Simulation summary

| Compound | System | Functional | Distance between Cd and Cl [Å] |
|---|---|---|---|
| gaseous CdCl⁻ | singlet, anion of: cadmium monochloride | ωB97X-D3(BJ) | 2.685 |